| Formula | Symmetry | Method | Remark | E_f [eV per atom] |
|---|---|---|---|---|
| Ta2WVO8 | P2/m | DFT (LDA) | - | -2.71 |
| Rb2TaNbO6 | I4mm | SCAN | doubtful: it includes the strain energy of another functional's geometry | -2.75 |